{"formula": "Σ11 (113)[1-10] symmetric tilt grain boundary in L1₂ Al3Sc with Mo at the Al site", "case": "0.9 solute atoms per nm²", "xc": "r2SCAN meta-GGA", "smallest distance between an molybdenum atom and any aluminum atom [Å]": 2.81, "smallest distance between an molybdenum atom and any scandium atom [Å]": 2.89, "Bader-analysis charge state of the molybdenum solute (negative = electrons gained) [e]": -1.21, "Δδn (normal expansion, relative to clean GB) [Å]": 0.01}